DFT results

CH4 over fluorinated rutile TiO2(110) bearing F at 5.2 nm⁻² in terminal and 5.2 nm⁻² in bridging sites (adsorbed without dissociation, 0.87/nm²) was studied in r2SCAN+rVV10 (remark: not checked against measurements; depends on the slab's thickness; the surface is metastable, as it has a lower form), where its adsorption energy, negative when adsorption is favourable equals -0.13 eV.
Me3Al adsorbed on Si(100)-(2×1) terminated by one F on each dimer atom (adsorbed without dissociation, 0.85/nm²) was studied in RPA@PBEsol//r2SCAN+rVV10 (remark: not checked against measurements; counts from the monomer, though the vapour can be largely dimers; at best metastable, as a reacted form is lower in r2SCAN+rVV10), where its adsorption energy, negative when adsorption is favourable equals -0.37 eV.
Within r2SCAN+rVV10, ZrCp(NMe2)3 adsorbed on Ru(0001), with a quarter layer of O in hcp hollows (2×2) (adsorbed without dissociation, 0.99/nm²) (remark: not checked against measurements) is found to have an adsorption energy, negative when adsorption is favourable of -2.43 eV.
Within HSE06-D3//r2SCAN+rVV10, GeH4/a-SiO2 with 4.1 surface OH groups per nm² (adsorbed without dissociation, 0.69/nm²) (remark: the same calculation in r2SCAN+rVV10 missed its lab check; one small patch, and a learned potential made the glass; the surface is metastable, as it has a lower form) is found to have an adsorption energy, negative when adsorption is favourable of -0.42 eV.
Within r2SCAN+rVV10, SiCl4 adsorbed on a clean amorphous Al2O3 surface (adsorbed without dissociation, 0.90/nm²) (remark: not checked against measurements; one small patch, and a learned potential made the glass; at best metastable, as a reacted form is lower in r2SCAN+rVV10) is found to have an adsorption energy, negative when adsorption is favourable of -0.65 eV.
Within rev-vdW-DF2, AlEt3 adsorbed on bare Cu(111) (adsorbed without dissociation, 1.14/nm²) (remark: the same calculation in r2SCAN+rVV10 missed its lab check; counts from the monomer, though the vapour can be largely dimers) is found to have an adsorption energy, negative when adsorption is favourable of -1.07 eV.
Within RPBE-D3//r2SCAN+rVV10, BuSH adsorbed on amorphous Si3N4 with 4.3 NH2 and 4.3 NH per nm² (adsorbed without dissociation, 0.86/nm²) (remark: not checked against measurements; one small patch, and a learned potential made the glass; the surface is metastable, as it has a lower form) is found to have an adsorption energy, negative when adsorption is favourable of -0.79 eV.
Within HSE06-D3//r2SCAN+rVV10, In(acac)3 adsorbed on hydroxylated β-Ga2O3(010), with 5.8 terminal OH and 5.8 bridging OH per nm² (coverage 0.49 per nm², intact) (remark: not checked against measurements; partly dissociated, with a bond stretched by over 18%) is found to have an adsorption energy, negative when adsorption is favourable of -1.69 eV.
Within r2SCAN+rVV10, O3 on clean monoclinic HfO2(-111) (adsorbed without dissociation, 0.76/nm²) is found to have an adsorption energy, negative when adsorption is favourable of -1.31 eV.
Within RPBE//rev-vdW-DF2, NH3 adsorbed on Si-terminated tetragonal MoSi2(112) (remark: the same calculation in rev-vdW-DF2 missed its lab check) is found to have a surface binding energy of the adsorbate, Eb (negative if bound) of -0.59 eV.
MoOCl3 adsorbed on O-precovered Mo(110) with 5.3 O atoms per nm² (cell cross-section 1.12 nm^2) was studied in rev-vdW-DF2 (remark: this method missed its lab check on clean surfaces; it may split as it lands), where its surface binding energy of the adsorbate, Eb (negative if bound) equals -4.33 eV.
Within optB88-vdW//rev-vdW-DF2, Ni(111) with adsorbed HI (remark: the same calculation in rev-vdW-DF2 missed its lab check; some starts fell apart, so it may be short-lived) is found to have a surface binding energy of the adsorbate, Eb (negative if bound) of -0.59 eV.